PBEsol gives a Si atom occupying an Al lattice site in cubic aluminum phosphide (q = +1) a distance from Si to P (the 4 nearest P) of 2.29 Å and a stretching force constant between Si and P (the 4 nearest P) of 7.0 eV/Å².